DFT results

vacuum-separated ZrO2 (110) slab containing 4 cation planes and constructed from the nonpolar orthorhombic structure (space group Pbcn), indices for (a, b, c) = (5.0, 5.6, 5.2) Å, 2 H2O(ads) per 39 Å² on each side; one-shot HSE06 on r²SCAN+rVV10 orbitals and geometries (remark: the same calculation in r2SCAN+rVV10 missed its lab check; the Pbcn crystal isn't quite a minimum; it may have no barrier to the lower form; only metastable); surface formation energy (mean of both faces, relative to the crystal and free H2O at 0 K): 0.08 J/m²; average adsorption energy E_ads per H2O molecule, referenced to the clean slab (negative if favourable): -1.653 eV
low-density amorphous InGaZnO4 (5.24 g/cm³), O atom (bonded to 1 In and 2 Ga; 3.56 Å from the defect) at interstitial H (charge +1; as a hydroxyl; nearest metals In at 2.8 Å, Zn at 2.9 Å, In at 3.0 Å, Zn at 3.0 Å and In at 3.1 Å); r²SCAN (remark: not checked against measurements; a learned potential made the glass; includes a lasting rearrangement of the glass; without the cell's charged background, about 0.2 eV higher per unit of positive charge; with the core hole its sign may differ); O 1s XPS binding energy shift (initial-state approximation) referenced to the mean of all O sites in the defect-free film: 0.00 eV; change in the atom's initial-state O 1s binding energy on introducing the defect: -0.04 eV
the aqueous half-reaction [Cu(C2H3O2)(H2O)5]⁺ + e⁻ ⇌ [Cu(C2H3O2)(H2O)] + 4 H2O, ligand, in any protonation state: acetate; PBE0-D3(BJ)/SMD//B3LYP-D4 with 12 explicit outer waters (remark: the method's mean absolute error on like measurements is 0.19 V); standard reduction potential E° versus the standard hydrogen electrode: 0.30 V
H–N bond scission of NH* to H* + N* over the Si termination of tetragonal WSi2(112); harmonic transition-state theory on r²SCAN+rVV10//rev-vdW-DF2 (remark: the same calculation in rev-vdW-DF2 missed its lab check on barriers; the surface itself rearranges); log10(kf/s⁻¹) at 200 °C: 0.5; log10(kf/s⁻¹) at 300 °C: 2.8; log10(kf/s⁻¹) at 400 °C: 4.4; log10 of the backward rate constant in site⁻¹ s⁻¹ at 300 °C and unit coverages: 0.3
reaction CH3CH* → CH3* + CH* on Al-terminated γ-TiAl(110); rev-vdW-DF2 (remark: not checked against measurements); ΔEr (each adsorbed species calculated separately): 0.01 eV
Al0.83Sc0.17N, layered hexagonal, buckling suppressed by constraint, La dopant on 4.17% of cation sites, fully relaxed Al38Sc8La2N48 supercell, one special quasi-random structure; r²SCAN (remark: not checked against measurements); lattice parameter a: 3.413 Å; cell length c: 4.297 Å
gas-phase abstraction Ir(EtCp)(chd) + H → Ir(cyclo[CH2CHCHCHCHCH])(EtCp) + H2, chd: 1,3-cyclohexadiene; ωB97X-D3(BJ); charge on Ir in the first product from Hirshfeld population analysis: 0.15 e; bond length d_H-H (new bond in product 2): 0.76 Å; second-product Mayer bond order for the new H-H bond: 1.00
CrB-type tantalum monoboride, at the r2SCAN equilibrium geometry, lattice constants ordered c < a < b; PBEsol + Boltzmann transport with a constant mean free path (remark: not checked against measurements); transverse ordinary magnetoresistance Δρ/ρ0 (three-axis mean, B × mean free path = 100 T·nm): 1.3 %; transverse ordinary magnetoresistance Δρ/ρ0 (three-axis mean, B × mean free path = 1000 T·nm): 48 %; longitudinal Lorentz-force magnetoresistance Δρ/ρ0 (three-axis mean, B × mean free path = 100 T nm): 0.86 %; longitudinal Lorentz-force magnetoresistance Δρ/ρ0 (three-axis mean, B × mean free path = 1000 T nm): 27 %
α-PbO2-type TiO2 supercell (16 formula units) containing 2 Y on the Ti sublattice and 1 oxygen vacancy, lowest-energy configuration found, zero stress; r²SCAN+rVV10 (remark: this method missed its lab check; the rutile cell is partly reconstructed; the rutile cell can't hold a distortion that may lower it; the α-PbO2-type cell is partly reconstructed; these methods wrongly put other TiO2 phases below rutile; the α-PbO2-type cell's phonons weren't tested); E − E_rutile: -57.8 meV per formula unit
amorphous HfO2 with 6.7 OH per nm², reaction [CH3S]* + Hf(NMe2)4 → NMe2* + [CH3S]Hf(NMe2)3 (Hf(NMe2)4 = tetrakis(dimethylamido)hafnium) at a full inhibitor layer of methanethiol (bound by MeSH + OH* → CH3S* + H2O; 3.3 per nm²), 1.19 nm² cell; rev-vdW-DF2//r²SCAN+rVV10 (remark: not checked against measurements; one patch of a glass that a learned potential made); reaction energy with the products still adsorbed, referenced to the separated reactants: -0.71 eV
uncovered Ag(111) surface, etch step NF3(g) → F (on 3 Ag) + NF2 (near the surface, with no covalent bond to it) (NF3 breaking its N-F bond), 1.15 nm^2 surface supercell; RPBE//r²SCAN+rVV10 (remark: not checked against measurements; a structure isn't fully relaxed; the path was followed in a higher electronic state); Ea from the adsorbed state: 0.20 eV; relative energy of the transition state, with the separated reactants as zero: 0.36 eV; energy barrier for the back reaction: 0.86 eV; overall barrier (largest rise from any state to a later one): 0.36 eV
polar orthorhombic (Pca21) ZrO2 with Y on 12.5% of the cation sites and F on 6.25% of the anion sites, stress-free, one quasi-random Zr28Y4O60F4 cell, lowest unconstrained path found for polarization reversal in 32 formula units; HSE06 on r²SCAN+rVV10 geometries (remark: not checked against measurements); polarization reversal barrier: 41.5 meV per formula unit
C [Fd-3m], Al on C's site, charge -1, atom: C with 3 C at 1.50 Å and 1 Al at 1.77 Å, 1.8 Å from the defect; HSE06 ΔSCF on r²SCAN geometries (remark: such values missed their lab check); C 1s core-level shift (CLS) referenced to the ideal bulk crystal: -3.16 eV
reaction MoCl* + H* → Mo* + HCl* on Si-terminated hexagonal MoSi2(10-11); rev-vdW-DF2 (remark: this method missed its lab check; the saddle is mainly another motion than the bond's breaking); ETS − EIS, with the reactants adsorbed separately as the initial state: 2.37 eV
wet-etch step in which HF and H3O⁺ in water jointly break the B-O bond of the B2O3 cluster model B(OH)2-OB(OH)2, 3 additional explicit water molecules, 1 M preassociated etchant, alternative associative pathway, not the lowest path found; PBE0-D3(BJ)/SMD//B3LYP-D4 (remark: this method missed its lab check); Δ‡G at 25 °C (greatest increase from the reactants or any preceding local minimum): 53.0 kJ/mol
aqueous cleavage of the Si-Ge bond of Si(OSiH3)3-GeH3 (a cluster model of SiGe under its native oxide) by water, associative pathway in pure water, 3 extra explicit H2O; PBE0-D3(BJ)/SMD//B3LYP-D4 (remark: this method missed its lab check; ωB97M-V's barriers for Ge and SiGe are far above those from measured etch rates); Δ‡G at 25 °C (greatest increase from the reactants or any preceding local minimum): 94.9 kJ/mol; log10 of the Eyring rate constant per bond (s⁻¹) in pure water at 25 °C: -3.8
polar orthorhombic (Pca21) ZrO2 with Ti on 6.25% of the cation sites, (001) film at 0% biaxial strain, one quasi-random Zr30Ti2O64 cell; r²SCAN+rVV10; volume per cation: 33.62 Å^3; mean anion polar displacement (fluorite reference): 0.279 Å; mean biaxial stress (tension positive): -0.1 GPa
α-cristobalite SiO2(101) with 4.9 Q3 silanols (single Si-OH) per nm², reaction O-Co(C5H5)* + H2O → O-Co(OH)* + CpH (co-reactant's ligand exchange; following O-H* + CoCp2 → O-Co(C5H5)* + CpH; the grafted Co is bonded to one O and one OH of the surface), periodic surface cell, 1.63 nm²; transition-state theory on r²SCAN+rVV10 (remark: this method missed its lab check on barriers; a spin crossing wasn't calculated; its electronic state is in doubt; the products lie above the transition state; the reference surface isn't in its lowest form; the reference surface relaxed to a lower form); log k (base 10, s⁻¹) referenced to the adsorbed state, T = 100 °C: -0.3; log k (base 10, s⁻¹) referenced to the adsorbed state, T = 200 °C: 2.6; log k (base 10, s⁻¹) referenced to the adsorbed state, T = 300 °C: 4.4; log k (base 10, s⁻¹) referenced to the adsorbed state, T = 400 °C: 5.8
amorphous indium zinc oxide with an atomic In:Zn ratio of 1:2, O atom (bonded to 2 In and 2 Zn at 1.98 to 2.09 Å), quenched structure 2, no defects; r²SCAN with semicore states (remark: such values missed their lab check; a learned potential made the glass); oxygen-17 quadrupolar coupling C_Q: 1.96 MHz
MoTe2 (2H polytype, P63/mmc) containing 5.4×10²⁰ As atoms per cm³ on 2.08% of its Te lattice sites, bulk layered compound, periodic impurities in the neutral charge state, lattice vectors from r2SCAN+rVV10 before doping, SOC off; LAK on r²SCAN+rVV10 geometries (remark: not checked against measurements); energy of the conduction valley at K relative to the band edge (undoped host): 0.172 eV; change on doping in the energy of the conduction valley at K relative to the band edge: -0.018 eV; depth of the valence valley at K below the valence band edge (undoped host): 0.025 eV; change on doping in the depth of the valence valley at K below the valence band edge: 0.096 eV
bixbyite diindium trioxide, Co substitutional on In, charge +1, spin 1/2, on the In site with 6 O at a mean 2.18 Å, about S6 symmetry, nucleus: In with 6 O at 2.11 to 2.22 Å, 3.82 Å from the atom with the most spin, mean of 6 alike; DD-PBE0 on HSE06 geometries (remark: the isotropic part lacks core polarization); Fermi contact hyperfine parameter a of ¹¹⁵In: 31.3 MHz; axial component of the ¹¹⁵In hyperfine tensor, (A∥ − a_iso)/2: 0.71 MHz
gas-phase ion-pair formation e⁻ + GeH3(iBu) → GeH2(iBu)⁺ + H⁻ + e⁻; PBE0-D3(BJ)//ωB97X-D3(BJ) (remark: not checked against measurements); thermochemical threshold at 0 K: 9.71 eV
the reaction Ru(PhEt)(chd)* → Ru(cyclo[C(CHCH3)CHCHCHCHCH])(chd)* + H* on Ru(0001), PhEt: ethylbenzene, chd: 1,3-cyclohexadiene; optB88-vdW//rev-vdW-DF2 (remark: the same calculation in rev-vdW-DF2 missed its lab check); activation barrier relative to the adsorbed reactant: 0.37 eV; transition-state energy referenced to the vapor-phase reactant: -1.48 eV
Si vacancy with added 2 H near the interface of SiO2 on the polar faces of 4H-SiC, 3.2 Å from the SiO2/4H-SiC(0001) Si-face interface (interface 1), on the 4H-SiC side; HSE06 (remark: one site in one model; shallow levels aren't counted; a broken-symmetry spin state); stable charge state q at EF = EV (4H-SiC): 0.00 e; stable charge q for a Fermi energy at the 4H-SiC conduction-band edge: -2 e
amorphous indium zinc oxide with an atomic In:Zn ratio of 1:3, O atom (neighbours Zn at 1.92 Å (which has 4 O), Zn at 2.02 Å (4 O), Zn at 2.04 Å (4 O), In at 2.16 Å (5 O); 2.46 Å from the defect) at interstitial H (charge 0; as H on metal; nearest metals Zn at 1.8 Å, Zn at 1.8 Å, Zn at 2.4 Å, Zn at 3.0 Å and Zn at 3.1 Å); r²SCAN (remark: a learned potential made the glass; the structure isn't a minimum in HSE06; this form is never the stable one in HSE06); spin-up minus spin-down s-electron count in the atomic PAW sphere: 0.003 electrons; p component of the local spin magnetization in the PAW sphere: 0.090 electrons
bare (0001)-oriented cobalt surface, Mo atom (in Cl3Mo; bonded to 3 Cl, and to 2 Co of the surface) of the adsorbed product of the step MoCl4* → MoCl3* + Cl* (earlier: MoCl5 dissociates at its bond to Cl), adsorbed at a surface density of 1.19 × 10¹⁴ per cm²; r²SCAN ΔSCF on r²SCAN+rVV10 geometries (remark: its lab check passed, but had no case like this; its calibration, in a metal, may not carry over; the product may have lower forms; about the mean of a spin-split line; less sure for a transition metal in a compound); Fermi-referenced Mo 3d5/2 XPS binding energy calibrated to a single measured peak: 228.30 eV
amorphous Si3N4 with 4.3 NH2 and 4.3 NH per nm², reaction Mo(CO)6 → Mo(CO)5* + CO at a full inhibitor layer of 1,2,4-triazole (bound by triazole + NH2* → C2H2N3* + NH3; 3.4 per nm²), less one molecule per cell,, 1.16 nm² cell, gas at 10 Pa; transition-state theory on rev-vdW-DF2//r²SCAN+rVV10 (remark: not checked against measurements; its edge-sharing tetrahedra may be unusually reactive; one patch of a glass that a learned potential made; the slab has a lower form; with estimated vibrations); log10 of the site-normalised net rate (s⁻¹) at 150 °C, parallel reactions not considered: -13.4; log10 of the site-normalised net rate (s⁻¹) at 250 °C, parallel reactions not considered: -10.9; log10 of the site-normalised net rate (s⁻¹) at 350 °C, parallel reactions not considered: -9.2
initially clean InP(110) with 6.1 adsorbed HCl molecules per nm², 1.47 nm^2 surface supercell; r²SCAN+rVV10 (remark: a rebuilt layer, which a real surface needn't reach; from a provisional projection); mean pre-modification ICOHP of the unbroken back bonds to In for a lifted surface P atom that binds 2 added H: -5.07 eV; ⟨ICOHP⟩ of intact P–In back bonds after modification (lifted surface P carrying 2 added H): -4.07 eV
Cl-transfer step from adsorbed SiCl2(CH3)2 to the Cu(111) surface, SiCl2(CH3)2* → SiCl(CH3)2* + Cl*; RPBE//rev-vdW-DF2; transition-state energy referenced to the vapor-phase reactant: 1.66 eV
the gas-phase reaction Al(CH3)3 + SiF(OH)(OSiH3)2 → Al(OSiF(OSiH3)2)(CH3)2 + CH4, second reactant: a molecular model of a silanol beside a fluoride; surface modeled: silica; transition-state theory with Eckart tunneling on r²SCAN-D4//ωB97X-D3(BJ) (remark: not checked against measurements; overstated, as the saddle lies below the reactants); log10 of the high-pressure-limit rate constant (cm³ molecule⁻¹ s⁻¹) at 100 °C: -11.1; log10 of the high-pressure-limit rate constant (cm³ molecule⁻¹ s⁻¹) at 200 °C: -12.2; log10 of the high-pressure-limit rate constant (cm³ molecule⁻¹ s⁻¹) at 300 °C: -12.9; log10 of the high-pressure-limit rate constant (cm³ molecule⁻¹ s⁻¹) at 400 °C: -13.3
isolated F⁰–Bi⁰ atom pair, lowest state found, E(AB) − E(A) − E(B); scalar-relativistic ωB97M-V (remark: not checked against measurements; lacks spin-orbit coupling, which matters here); E_int at R = 1.5 Å: 3.400 eV; E_int at R = 1.6 Å: -0.080 eV; E_int at R = 1.8 Å: -3.246 eV
wurtzite GaN [P63mc], Al on Ga's site next to a vacancy of Ga, in the lowest form on its migration path; HSE06 (remark: a rival form or path lies close; not checked against measurements); lowest principal elastic dipole moment at charge -3 and EF = Ev (positive sign: defect expands the lattice): 2.2 eV; middle eigenvalue of the elastic dipole tensor, charge state -3, EF at the valence band maximum (positive for lattice expansion): 2.4 eV; largest principal value of the elastic dipole tensor in charge state -3 with the Fermi level at the VBM (positive for lattice expansion): 7.0 eV